According to r²SCAN+rVV10, a surface Al atom (bonded to 6 Al, and to Cl and Zr of the adsorbate; 0.3 Å above the adsorbate-free surface's top heavy atom; one of 2 alike) beside intact adsorbed ZrCl4 on adsorbate-free Al(111) (θ = 0.91 nm⁻²) has a minimum Al–Al bond length of 2.82 Å, an upper end of the Al–Al bond-length range of 2.89 Å, an Al(surface)-Cl(adsorbate) bond distance of 2.35 Å and an Al(surface)-Zr(adsorbate) bond distance of 3.18 Å.